Computed values

SrLa4Ag5, slab model of the (110) surface, approx. thickness 8 Å, Zn instead of the outermost Ag / DFT (PBEsol) / D(E) averaged from about 0.2 eV below to about 0.2 eV above E_F 1.235 states/eV per atom
WRh3Al2, slab model of the (101) surface, ~11 Å thick ({301} of the parent tetragonal lattice) / DFT (PBEsol) / D(E) averaged from about 0.2 eV below to about 0.2 eV above E_F 0.484 states/eV per atom